Simulation summary

rev-vdW-DF2 gives the reaction AlH(CH3)2Cl* → AlH(CH3)2* + Cl* on Al/Cu-terminated θ-CuAl2(101) (remark: this method missed its lab check; a bond is so stretched that an adsorbate may be little more than its pieces) an Ea from the adsorbed reactant of 0.28 eV.
r²SCAN+rVV10 predicts that a C atom (bonded to 3 F and C; C-F 1.32 to 1.41 Å, C-C 1.50 Å) of intact adsorbed hexafluoroacetylacetone (enol) on bare (010)-oriented β-Ga2O3 surface (adsorbate coverage of 0.73 per nm²) (remark: the surface is metastable, as it has a lower form; at best metastable, as a reacted form is lower; a bond of the surface opens) has a z − z(top heavy atom of the adsorbate-free surface) of 2.7 Å.
hybrid DFT (HSE06) gives oxygen interstitial close to the amorphous HfO2/amorphous SiO2 interface (depth of 3.4 Å in amorphous HfO2 from interface 2, 2 O neighbor(s) in charge state +2, 4 Hf neighbor(s) in charge state -2) (remark: one site in one model; not converged with the cell's size; its depth differs with its charge; this method missed its lab check) an effective correlation energy U_eff at charge state +1 of -1.22 eV.
HSE06 on r²SCAN geometries gives a single interstitial Rh atom in a-SnO2 (εF = Eg/2, referenced to the VBM) (remark: not checked against measurements; a learned potential made the glass; charge or spin leaves the guest in some cells; an electronic state is unsure; this method may prefer other sites) an equilibrium charge state of 3 e.